Computed values

r2SCAN+rVV10 run on Pm-3m LaPb3(110) on Im-3m Ta(110) finished: work per unit area to separate the interface into two free surfaces = 2.28 J/m^2, minimum atom–atom distance between film and substrate = 2.87 Å, Φ(LaPb3) − Φ(Ta) = -0.987 eV
r2SCAN+rVV10 run on hexagonal PbI2(0001) [4H polytype] grown on tetragonal MgF2(100) finished: work per unit area to separate the interface into two free surfaces = 0.137 J/m^2, minimum atom–atom distance between film and substrate = 3.23 Å, dipole-induced potential shift at the interface = -0.0156 eV
r2SCAN+rVV10 run on fcc Al(110) grown on cubic ScPd3(110), fit 3 finished: work per unit area to separate the interface into two free surfaces = 4.86 J/m^2, minimum atom–atom distance between film and substrate = 2.50 Å, Φ(Al) − Φ(ScPd3) = -0.335 eV
r2SCAN+rVV10 run on Pm-3m NiAl(110) on Im-3m W(110) finished: work per unit area to separate the interface into two free surfaces = 4.42 J/m^2, minimum atom–atom distance between film and substrate = 2.59 Å, Φ(NiAl) − Φ(W) = -0.214 eV
r2SCAN+rVV10 run on Fddd Sc2S3(001) on Fm-3m Mg2Ge(110) finished: work per unit area to separate the interface into two free surfaces = 0.705 J/m^2, minimum atom–atom distance between film and substrate = 2.62 Å, dipole-induced potential shift at the interface = 0.297 eV
r2SCAN+rVV10 run on antiperovskite Ti3InN(111) grown on α-BiTaO4(010) (remark: this method failed a lab check: work of separation) finished: work per unit area to separate the interface into two free surfaces = 2.08 J/m^2
r2SCAN+rVV10 run on I41/amd Sn(110) on Pnma Cr3C(010) finished: work per unit area to separate the interface into two free surfaces = 3.51 J/m^2, minimum atom–atom distance between film and substrate = 2.65 Å, Φ(Sn) − Φ(Cr3C) = -0.164 eV
r2SCAN+rVV10 run on F-43m InP(110) on F-43m BN(110) finished: work per unit area to separate the interface into two free surfaces = 0.264 J/m^2, minimum atom–atom distance between film and substrate = 2.11 Å, dipole-induced potential shift at the interface = -0.550 eV
r2SCAN+rVV10 run on orthorhombic Hf3AlN(001) grown on orthorhombic ScAlN2(100) [wurtzite (11-20)] (remark: this method failed a lab check: work of separation) finished: work per unit area to separate the interface into two free surfaces = 2.53 J/m^2
r2SCAN+rVV10 run on Fm-3m Xe(111) on R-3m GeSb2Te4(0001) finished: work per unit area to separate the interface into two free surfaces = 0.176 J/m^2, minimum atom–atom distance between film and substrate = 4.37 Å, dipole-induced potential shift at the interface = -0.133 eV
r2SCAN+rVV10 run on tetragonal TiAlN2(110) [rock salt (100)] grown on α-V3S(110) finished: work per unit area to separate the interface into two free surfaces = 2.09 J/m^2, minimum atom–atom distance between film and substrate = 1.99 Å, Φ(TiAlN2) − Φ(V3S) = -0.996 eV
r2SCAN+rVV10 run on Fm-3m Al(111) on Cm B4C(010) (remark: this method failed a lab check: work of separation) finished: work per unit area to separate the interface into two free surfaces = 3.25 J/m^2
r2SCAN+rVV10 run on cubic PbTiO3(110) grown on monoclinic In6S7(100) finished: work per unit area to separate the interface into two free surfaces = 0.965 J/m^2, minimum atom–atom distance between film and substrate = 2.08 Å, dipole-induced potential shift at the interface = 0.256 eV
r2SCAN+rVV10 run on orthorhombic Nb3B4(001) grown on hexagonal Ti(10-10) finished: work per unit area to separate the interface into two free surfaces = 4.61 J/m^2, minimum atom–atom distance between film and substrate = 2.47 Å, Φ(Nb3B4) − Φ(Ti) = 0.209 eV
r2SCAN+rVV10 run on P-6m2 GaSe(0001) on P63mc ZnO(0001)B, fit 2 finished: work per unit area to separate the interface into two free surfaces = 0.588 J/m^2, minimum atom–atom distance between film and substrate = 2.41 Å
r2SCAN+rVV10 run on cubic PtAl(111) grown on fcc Cu(111), fit 2 finished: work per unit area to separate the interface into two free surfaces = 3.29 J/m^2, minimum atom–atom distance between film and substrate = 2.38 Å, Φ(PtAl) − Φ(Cu) = -0.186 eV
r2SCAN+rVV10 run on cubic LaB6(111) grown on orthorhombic Al4CO4(110) (remark: this method failed a lab check: work of separation) finished: work per unit area to separate the interface into two free surfaces = 0.812 J/m^2
r2SCAN+rVV10 run on fcc Cu(100) grown on wolframite InNbO4(010) (remark: this method failed a lab check: work of separation) finished: work per unit area to separate the interface into two free surfaces = 1.45 J/m^2
r2SCAN+rVV10 run on hexagonal BN(0001) grown on tetragonal CuInS2(101) finished: work per unit area to separate the interface into two free surfaces = 0.242 J/m^2, minimum atom–atom distance between film and substrate = 3.03 Å, dipole-induced potential shift at the interface = -0.230 eV
r2SCAN+rVV10 run on cubic CdTe(110) grown on monoclinic V2O5(001) finished: work per unit area to separate the interface into two free surfaces = 0.438 J/m^2, minimum atom–atom distance between film and substrate = 2.33 Å, dipole-induced potential shift at the interface = -1.90 eV
r2SCAN+rVV10 run on monoclinic Ta2O5(111) grown on rhombohedral BaSiF6(10-10) finished: work per unit area to separate the interface into two free surfaces = 0.722 J/m^2, minimum atom–atom distance between film and substrate = 2.28 Å, dipole-induced potential shift at the interface = 0.793 eV
r2SCAN+rVV10 run on AuCu3-type TmIn3(110) grown on perovskite YScO3(001), fit 2 (remark: this method failed a lab check: work of separation) finished: work per unit area to separate the interface into two free surfaces = 1.61 J/m^2
r2SCAN+rVV10 run on Pm-3m PrMg(110) on Im-3m W(110) finished: work per unit area to separate the interface into two free surfaces = 3.02 J/m^2, minimum atom–atom distance between film and substrate = 2.84 Å, Φ(PrMg) − Φ(W) = -1.43 eV
r2SCAN+rVV10 run on P4/mmm FePd(001) on P-4m2 Ga2AsP(001) [zincblende (100)] (remark: this method failed a lab check: work of separation) finished: work per unit area to separate the interface into two free surfaces = 2.59 J/m^2